Zr3C2Cl2 in P-3m1, partner: Cu(111), face: (0 0 1) / a learned potential, on a structure that it relaxed and DFT didn't / adhesion work with the copper (111) surface predicted by a machine-learned interatomic potential on its own optimized geometry, without DFT optimization: 0.34 J m-2 / wetting ratio with Cu(111) from a machine-learned potential (structure relaxed with that potential, not with DFT): 0.10